DFT results

AgCoInPd (Pmmm) was studied in DFT (PBEsol) (remark: doubtful: it relaxed to a cell whose proportions differ from the given one's by over 8%), where its E<sub>f</sub> equals 0.0 eV per atom.
PbRh<sub>10</sub>Sn (C2/m) was studied in mBEEF, where its E<sub>f</sub> equals -0.1 eV per atom.
Within N12, AsNaS<sub>2</sub> (C2/c) is found to have an E<sub>f</sub> of -0.5 eV per atom.
Within PET-OMat-S (machine-learned potential), Ag<sub>5</sub>Ir (Cmmm) is found to have an E<sub>f</sub> of 0.2 eV per atom.
Within HSE06 hybrid DFT, Mg<sub>2</sub>S<sub>3</sub>TeZn<sub>2</sub> (P3m1) is found to have an E<sub>f</sub> of -1.1 eV per atom.
ZrCu2Ge (Fm-3m) was studied in rMS-RPBEl, where its E<sub>f</sub> equals -0.2 eV per atom.
BeOsPb (I4mm) was studied in HSE06 hybrid DFT, where its E<sub>f</sub> equals 0.3 eV per atom.
Ta3P5 (Cmcm) was studied in PET-OMat-S (machine-learned potential), where its E<sub>f</sub> equals -0.3 eV per atom.
Hf<sub>3</sub>O<sub>8</sub>Sn (Immm) was studied in DFT (PBEsol), where its E<sub>f</sub> equals -3.0 eV per atom.
HfO<sub>4</sub>Zn<sub>2</sub> (Fd-3m) was studied in r2SCAN meta-GGA, where its E<sub>f</sub> equals -2.4 eV per atom.
Within HSE06+D3(BJ), As<sub>3</sub>ScTe<sub>6</sub> (R3m) is found to have an E<sub>f</sub> of -0.4 eV per atom.
Th4N4BrF3 (I4mm) was studied in PET-MAD-S 1.6 (machine-learned potential), where its E<sub>f</sub> equals -2.8 eV per atom.
ZrTaNb2Ge2 (P4mm) was studied in DFT (PBEsol), where its E<sub>f</sub> equals -0.5 eV per atom.
Within PET-OMat-S (machine-learned potential), AgHfZn (P-6m2) is found to have an E<sub>f</sub> of -0.1 eV per atom.
F<sub>4</sub>H<sub>2</sub>KTl (I422) was studied in mBEEF, where its E<sub>f</sub> equals -2.1 eV per atom.
Within DFT (PBEsol), CaMgLa2 (Pmm2) is found to have an E<sub>f</sub> of 0.0 eV per atom.
AuInSTe (Cc) was studied in HSE06 hybrid DFT, where its E<sub>f</sub> equals -0.4 eV per atom.
Cu<sub>3</sub>Fe (P4/mmm) was studied in TM, where its E<sub>f</sub> equals 0.2 eV per atom.
Within DFT-LDA, Sb<sub>2</sub>TiZr (R-3m) is found to have an E<sub>f</sub> of -0.5 eV per atom.
Sc3Ir2Zn (P4/mmm) was studied in DFT-LDA, where its E<sub>f</sub> equals -0.9 eV per atom.
Within MACE-MPA-0 (machine-learned potential), Ba<sub>2</sub>N<sub>2</sub>Ru (I4/mmm) is found to have an E<sub>f</sub> of -0.4 eV per atom.
CaPPt<sub>3</sub> (I4mm) was studied in HSE06 hybrid DFT, where its E<sub>f</sub> equals -1.0 eV per atom.
Ba<sub>4</sub>Br<sub>4</sub>IP (Cm) was studied in r2SCAN meta-GGA, where its E<sub>f</sub> equals -2.3 eV per atom.
Within r2SCAN meta-GGA, TaZrMo4 (F-43m) is found to have an E<sub>f</sub> of 0.0 eV per atom.